Calculations on MnCr₃P₆Te₂O₂₄ [P1, No. 1] with hybrid DFT (HSE06) yield a sizes of the largest moments within atomic spheres (Mn) of 4.04 μB, a sizes of the largest moments within atomic spheres (Cr) of 2.48 μB and a sizes of the largest moments within atomic spheres (Te) of 0.19 μB.
With hybrid DFT (HSE06), we obtain for ZnFe₂(SeO₃)₄ [Pc, No. 7] a sizes of the largest moments within atomic spheres (Fe) of 4.04 μB and a sizes of the largest moments within atomic spheres (O) of 0.11 μB.
Calculations on Na₂TlSnBr₆ [R3, No. 146] with hybrid DFT (HSE06) yield a sizes of the largest moments within atomic spheres (Sn) of 0.24 μB.
With hybrid DFT (HSE06), we obtain for Rb₃Li₂UCl₉ [P3̄m1, No. 164] a sizes of the largest moments within atomic spheres (U) of 1.87 μB.
Calculations on Ag2Mn3Cl8 [R-3m] with hybrid DFT (HSE06) yield a sizes of the largest moments within atomic spheres (Mn) of 4.51 μB.
With hybrid DFT (HSE06), we obtain for Cs₂GeVF₆ [Fm3̄m, No. 225] a sizes of the largest moments within atomic spheres (V) of 2.31 μB.
With hybrid DFT (HSE06), we obtain for Cs₂NiAtO₆ [C2/m, No. 12] a sizes of the largest moments within atomic spheres (Ni) of 0.89 μB and a sizes of the largest moments within atomic spheres (O) of 0.10 μB.
With hybrid DFT (HSE06), we obtain for CaMg₁₄MnO₁₆ [Pmmm, No. 47] a sizes of the largest moments within atomic spheres (Mn) of 4.11 μB.
Calculations on Fe₂(PO₄)Cl [C2/c, No. 15] with hybrid DFT (HSE06) yield a sizes of the largest moments within atomic spheres (Fe) of 3.45 μB.
Calculations on AgPd₂(PO₄)₂ [Fddd, No. 70] with hybrid DFT (HSE06) yield a sizes of the largest moments within atomic spheres (Ag) of 0.53 μB.
With hybrid DFT (HSE06), we obtain for RbCrSnO₄ [Pm, No. 6] a sizes of the largest moments within atomic spheres (Cr) of 2.51 μB.
With hybrid DFT (HSE06), we obtain for CoF3 [P4/mbm] a sizes of the largest moments within atomic spheres (Co) of 3.17 μB. Measurements on CoF3 (R-3c) find an ordered moment of 4.4 μB (for Co, 4.2 K).